TaN [Fm-3m], free-standing [111] NW (diameter 0.65 nm), 24 atoms per unit cell, composition Ta12N12 by r²SCAN (remark: partly reconstructed from the ideal cut; magnetic here, unlike the bulk, perhaps spuriously; functionals differ widely on its moments; another spin state competes) -> calculated band gap 0.25 eV; vs measured: undoped TaN (NaCl type, Fm-3m): band gap 0 eV (a metal, no gap)
GaP [F-43m], in shear on (111) along [1-10], other stresses relaxed by r²SCAN (remark: on a coarse k-mesh that may miss the band edges) -> band gap (at r2SCAN's highest stress) 0.00 eV
GaSb [F-43m], [110] compression with full transverse and shear relaxation by HSE06 on r2SCAN geometries (remark: on a coarse k-mesh that may miss the band edges) -> band gap (at r2SCAN's highest stress) 0.00 eV
GeO2 [P42/mnm], brittle cleavage parallel to the (100) crystallographic plane, rutile-type, interlayer spacing 0.50 Å at the cleavage plane, O as the top layer of each surface by r²SCAN (remark: on a k-mesh that may miss the band edges) -> calculated band gap (at a rigid opening of 1.4 Å) 2.23 eV, calculated band gap (at a rigid opening of 1.9 Å) 2.24 eV, calculated band gap (at a rigid opening of 2.6 Å) 2.28 eV, calculated band gap (at a rigid opening of 3.6 Å) 2.32 eV
BeSe [F-43m], under [110] uniaxial tensile stress by HSE06 on r2SCAN geometries (remark: on a coarse k-mesh that may miss the band edges) -> band gap (at r2SCAN's highest stress) 2.12 eV
SiO2 [P41212], brittle cleavage parallel to the (001) crystallographic plane, α-cristobalite structure, cut between atomic planes 0.79 Å apart, with O outermost on both sides by r²SCAN (remark: on a k-mesh that may miss the band edges) -> calculated band gap (at a rigid opening of 1.4 Å) 2.64 eV, calculated band gap (at a rigid opening of 1.9 Å) 2.05 eV, calculated band gap (at a rigid opening of 2.6 Å) 1.77 eV, calculated band gap (at a rigid opening of 3.6 Å) 1.70 eV
CdTe [F-43m], (001)[110] shear loading, all other σij = 0 by r²SCAN (remark: on a k-mesh that may miss the band edges) -> calculated band gap (at 17.5% shear strain) 0.81 eV, calculated band gap (at 21% shear strain) 0.78 eV, calculated band gap (at 24.5% shear strain) 0.60 eV, calculated band gap (at 28% shear strain) 0.43 eV, calculated band gap (at 31.5% shear strain) 0.27 eV, calculated band gap (at 33.7% shear strain) 0.20 eV
Ge [Fd-3m], ordered substitutional alloy with In occupying 1/16 of the Ge sites, neutral Ge15In supercell, space group F-43m, uniaxial tension along [111], all other stress components relaxed by r²SCAN (remark: on a coarse k-mesh that may miss the band edges) -> band gap (from the highest filled to the lowest empty level, so zero if the guest adds carriers, at r2SCAN's highest stress) 0.00 eV
Ta2Si [I4/mcm], free-standing [001] NW (diameter 0.49 nm), 6 atoms per unit cell, composition Ta4Si2 by PBEsol on rescaled r2SCAN geometries (remark: run without spin, though it may be magnetic) -> calculated band gap 0.07 eV; vs measured: undoped Ta2Si (I4/mcm): band gap 0 eV (metallic, no gap)
SiC [F-43m], in shear on (001) along [110], other stresses relaxed by HSE06 on r2SCAN geometries (remark: on a coarse k-mesh that may miss the band edges) -> band gap (at r2SCAN's highest stress) 0.79 eV
PbSe [Fm-3m], brittle cleavage parallel to the (100) crystallographic plane, lead and selenium in the top layer of each fracture surface, split between planes spaced 3.09 Å apart by r²SCAN (remark: on a k-mesh that may miss the band edges) -> calculated band gap (at a rigid opening of 1.4 Å) 1.01 eV, calculated band gap (at a rigid opening of 1.9 Å) 1.01 eV, calculated band gap (at a rigid opening of 2.6 Å) 1.00 eV, calculated band gap (at a rigid opening of 3.6 Å) 1.00 eV
WSe2 [P63/mmc], polytype 2H, shear plane (0001), shear direction [1-100], other σij = 0 by r2SCAN+rVV10 (remark: on a k-mesh that may miss the band edges) -> calculated band gap (at 0% shear strain) 1.13 eV, calculated band gap (at 1.4% shear strain) 1.13 eV, calculated band gap (at 2.4% shear strain) 1.14 eV, calculated band gap (at 3% shear strain) 1.14 eV, calculated band gap (at 3.5% shear strain) 1.14 eV, calculated band gap (at 4.4% shear strain) 1.15 eV
BaTiO3 [P4mm], tetragonal perovskite structure, in shear on (010) along [101], other stresses relaxed by r²SCAN (remark: in r2SCAN the structure is unstable, or nearly so, even before it's strained; the structure may change to another form before the highest stress; on a k-mesh that may miss the band edges) -> calculated band gap (at 1.92% shear strain) 2.85 eV, calculated band gap (at 2.4% shear strain) 2.84 eV, calculated band gap (at 3.5% shear strain) 2.80 eV, calculated band gap (at 7% shear strain) 2.74 eV, calculated band gap (at 10.5% shear strain) 2.69 eV, calculated band gap (at 14% shear strain) 2.68 eV
CrSi2 [P6222], C40 structure, in shear on (11-21) along [1-100], other stresses relaxed by HSE06 on r2SCAN geometries (remark: on a coarse k-mesh that may miss the band edges) -> band gap (at r2SCAN's highest stress) 0.88 eV
AlP [F-43m], under [111] uniaxial tensile stress by HSE06 on r2SCAN geometries (remark: on a coarse k-mesh that may miss the band edges) -> band gap (at r2SCAN's highest stress) 1.51 eV